HSE06 run on sulfur (S) (No. 221), under an applied pressure of 1.5 GPa finished: computed band gap = 0.00 eV [experiment: S (Fddd) at ambient pressure: band gap 2.65 eV (direct)]
HSE06+D3 run on C4H20Cl6Ir2O6 (P-1) finished: computed smallest direct gap = 3.781 eV